First-principles data

Formula & Symmetry & System & Functional & Remark & Result \\
\hline
theta-aluminum oxide & - & magnesium-on-aluminum substitution complexed with a magnesium-on-aluminum substitution, charge 0, spin 1, on the Al site with 6 O at a mean 1.93 Å and the Al site with 6 O at a mean 1.93 Å, about Ci symmetry, nucleus: O with 2 Al at 1.82 to 1.96 Å and 1 Mg at 2.13 Å, with the most spin, mean of 2 alike & PBEsol on HSE06 geometries & - & isotropic hyperfine interaction with the oxygen-17 nucleus -9.77 MHz; anisotropic ¹⁷O hyperfine coupling constant b (A∥ = a + 2b) -33.9 MHz; nuclear quadrupole coupling constant of ¹⁷O -6.41 MHz; net unpaired spin inside the atomic Voronoi polyhedron 0.458 electrons \\
m-hafnia & - & niobium-on-hafnium substitution complexed with a barium-on-hafnium substitution, charge 0, spin 1/2, about C1 symmetry, nucleus: O with 1 O at 2.04 Å and 4 Hf at 2.13 to 2.77 Å, with the most spin & r2SCAN on HSE06 geometries & this charge is never the stable one; in a test radical the isotropic part was over 25% off the all-electron value & isotropic hyperfine interaction with the oxygen-17 nucleus -108 MHz; anisotropic ¹⁷O hyperfine coupling constant b (A∥ = a + 2b) -84.4 MHz \\
monoclinic zirconium dioxide & - & manganese-on-zirconium substitution, charge +2, spin 1/2, about C1 symmetry, nucleus: O with 3 Zr at 2.16 to 2.23 Å, 2.96 Å from the atom with the most spin & PBEsol on HSE06 geometries & the ground state is unsure; may be spin-contaminated & isotropic hyperfine interaction with the oxygen-17 nucleus 24.4 MHz; anisotropic ¹⁷O hyperfine coupling constant b (A∥ = a + 2b) 82.5 MHz; nuclear quadrupole coupling constant of ¹⁷O -7.76 MHz; net unpaired spin inside the atomic Voronoi polyhedron -0.550 electrons \\
α-quartz silicon dioxide & - & zirconium-on-silicon substitution complexed with a sulfur-on-oxygen substitution, charge +1, spin 1/2, about C1 symmetry, nucleus: O with 2 Si at 1.60 to 1.62 Å, 3.05 Å from the atom with the most spin, the higher in isotropic coupling's size of 2 such & PBEsol on HSE06 geometries & - & isotropic hyperfine interaction with the oxygen-17 nucleus -0.86 MHz; anisotropic ¹⁷O hyperfine coupling constant b (A∥ = a + 2b) -5.50 MHz; nuclear quadrupole coupling constant of ¹⁷O -4.96 MHz; net unpaired spin inside the atomic Voronoi polyhedron 0.033 electrons \\
MgO (magnesia) & - & nitrogen-on-oxygen substitution complexed with a fluorine-on-oxygen substitution, charge +1, spin 1/2, about C2 symmetry, nucleus: O with 6 Mg at 2.09 to 2.12 Å, 2.97 Å from the atom with the most spin, mean of 2 alike & hybrid DFT (HSE06) & - & isotropic hyperfine interaction with the oxygen-17 nucleus -6.48 MHz; anisotropic ¹⁷O hyperfine coupling constant b (A∥ = a + 2b) -4.75 MHz; nuclear quadrupole coupling constant of ¹⁷O -0.40 MHz; quadrupolar asymmetry parameter η$_{Q}$ 0.43; net unpaired spin inside the atomic Voronoi polyhedron 0.026 electrons; spin-up minus spin-down s occupation in the atom's PAW sphere 0.001 electrons \\
ZnO (zinc(II) oxide) & - & molybdenum-on-zinc substitution, charge +3, spin 1/2, about Cs symmetry, nucleus: O with 1 Mo at 1.79 Å and 2 Zn at 2.13 to 2.14 Å, 1.79 Å from the atom with the most spin & DD-PBE0 on HSE06 geometries & - & isotropic hyperfine interaction with the oxygen-17 nucleus 3.37 MHz; anisotropic ¹⁷O hyperfine coupling constant b (A∥ = a + 2b) 1.96 MHz; nuclear quadrupole coupling constant of ¹⁷O -0.70 MHz; net unpaired spin inside the atomic Voronoi polyhedron -0.011 electrons \\
monoclinic gallium(III) oxide & - & iron-on-gallium substitution complexed with an aluminum-on-gallium substitution, charge +1, spin 2, on the Ga site with 6 O at a mean 2.00 Å and the Ga site with 6 O at a mean 2.00 Å, about C1 symmetry, nucleus: O with 1 Fe at 1.86 Å, 1 Ga at 1.90 Å and 1 Al at 1.99 Å, 1.86 Å from the atom with the most spin & PBEsol on HSE06 geometries & the ground state is unsure & isotropic hyperfine interaction with the oxygen-17 nucleus -7.42 MHz; anisotropic ¹⁷O hyperfine coupling constant b (A∥ = a + 2b) 2.64 MHz; net unpaired spin inside the atomic Voronoi polyhedron 0.151 electrons \\
HfZrO$_{4}$ (HZO) & Pc & silicon-on-hafnium substitution complexed with an aluminum-on-zirconium substitution, polar orthorhombic phase, Hf and Zr in alternate (001) planes, charge 0, spin 1/2, about C1 symmetry, nucleus: O with 2 Hf at 2.00 to 2.21 Å and 1 Zr at 2.14 Å, 2.87 Å from the atom with the most spin & DD-PBE0 on HSE06 geometries & a lower, rearranged state exists & isotropic hyperfine interaction with the oxygen-17 nucleus -4.52 MHz; anisotropic ¹⁷O hyperfine coupling constant b (A∥ = a + 2b) -4.26 MHz; nuclear quadrupole coupling constant of ¹⁷O 1.62 MHz; net unpaired spin inside the atomic Voronoi polyhedron 0.023 electrons \\
cubic yttria & - & chlorine-on-oxygen substitution, charge 0, spin 1/2, about C1 symmetry, nucleus: O with 4 Y at 2.21 to 2.28 Å, 4.18 Å from the atom with the most spin & DD-PBE0 on HSE06 geometries & - & isotropic hyperfine interaction with the oxygen-17 nucleus -14.9 MHz; anisotropic ¹⁷O hyperfine coupling constant b (A∥ = a + 2b) -3.80 MHz; nuclear quadrupole coupling constant of ¹⁷O -0.92 MHz; net unpaired spin inside the atomic Voronoi polyhedron 0.068 electrons \\
rutile germania & - & zinc-on-germanium substitution, charge 0, spin 1, about Cs symmetry, nucleus: O with 2 Ge at 1.81 to 1.83 Å and 1 Zn at 1.95 Å, 4.04 Å from the atom with the most spin & r2SCAN on HSE06 geometries & in a test radical the isotropic part was over 25% off the all-electron value & isotropic hyperfine interaction with the oxygen-17 nucleus -12.7 MHz; anisotropic ¹⁷O hyperfine coupling constant b (A∥ = a + 2b) -7.91 MHz \\